First-principles data

According to DFT-HSE06, Zr3B2P8O24F10 in P-1 has a theoretical band gap of 6.8 eV. At the DFT-r2SCAN level, the (31-3) surface of LaYO3 in Cm shows a surface energy of 1.0 J/m2. According to DFT-r2SCAN, WGa3N5 in P2_1 has a volume of 13 Å³/atom. According to DFT-r2SCAN, IrOs4ReSc2B2 in P4/mbm has a bulk modulus of 296 GPa. At the DFT-r2SCAN level, HfFeMnN3 in Pnma shows a formation energy of -0.9 eV/atom. According to DFT-r2SCAN, Sn2Al3F17 in P-1 has a magnetic moment of 0.0 μB/atom. According to DFT-r2SCAN, Fe3PdSb4 in P63/mmc has a density of 8.28 g/cm³, an energy above competing phases of 104 meV/atom, a cohesive energy of 3.56 eV/atom and a states at Fermi level of 0.52 per eV per atom. According to DFT-r2SCAN, HfSrN2 in P4/nmm has a formation energy of -1.6 eV/atom. At the DFT-r2SCAN level, KSrMnRuO6 in F-43m shows a formation energy of -2.0 eV/atom. According to DFT-HSE06, K3TeO3I in P3 has a theoretical least direct gap of 5.19 eV and a theoretical band gap with spin-orbit coupling of 4.88 eV. According to r²SCANh, Be7B2C3 in P63mc has a volume of 7 Å³/atom. According to HSEsol, PaCsTe3 in Pm-3m has a formation energy of -1.1 eV/atom. According to DFT-r2SCAN, Ga2SiN3 in P31m has a theoretical band gap of 2.1 eV. According to DFT-r2SCAN, Ag5H2F12 in C2/m (remark: the magnetic order is undecided) has a magnetic moment of 0.1 μB/atom. According to DFT-r2SCAN, Pr2RuO5 in P4/n has a volume of 14 Å³/atom. At the DFT-HSE06 level, CdNaOF in P4/mmm shows a theoretical least direct gap of 3.65 eV and a theoretical band gap with spin-orbit coupling of 1.50 eV. At the DFT-r2SCAN level, MnFe2B4 in Immm shows a largest atomic moment of 2.41 μB, a magnetisation of 0.00 T, a size of the spin polarisation at Fermi level of 0.00 % and a lead of parallel spins over the best other order of -34 meV per magnetic atom. According to DFT-r2SCAN, Mg2RhAs in P63/mmc has a theoretical band gap of 0.0 eV. According to DFT-r2SCAN, a (0001)-oriented surface of Ir2TiBa4O12 in R-3m has a surface energy of 0.5 J/m2. At the DFT-r2SCAN level, AlHfB4 in Pbam shows a shear modulus of 166 GPa and a Young's modulus of 397 GPa. According to DFT-r2SCAN, Fe3MnTiZr in R3m has a largest atomic moment of 2.87 μB, a magnetisation of 0.95 T and a size of the spin polarisation at Fermi level of 0.00 %. According to r²SCAN+U, CoCuNa2F7 in C2/c has a density of 3.70 g/cm³. According to DFT-HSE06, MoB2O6 in Cm has a theoretical least direct gap of 4.47 eV. According to DFT-r2SCAN, a (1 1 1)-oriented surface of Ba2NaBrO6 in Fm-3m has a surface energy of 0.8 J/m2.